Calculated properties

CrUS₄ (P2/m) | r2SCAN+rVV10 | hole effective mass along [010] 6.4 m₀
MoSeS₃Cl (P1̄) | r2SCAN+rVV10 | hole effective mass at 13° from [11̄1̄] 1.7 m₀ | hole effective mass at 10° from [011̄] 2.0 m₀ | hole effective mass at 9° from [111] 3.4 m₀
Se₂F (P1) | r2SCAN+rVV10 | hole effective mass at 7° from [011] 0.13 m₀ | hole effective mass at 19° from [011̄] 2.4 m₀ | m* of holes at 17° from the normal to (100) 2.5 m₀
NaNd₂RuO₆ (P2₁/c) | r2SCAN | hole effective mass along [010] 3.1 m₀ | hole effective mass m_h* at 14° from [100] 6.5 m₀ | m* of holes at 14° from the normal to (001) 15 m₀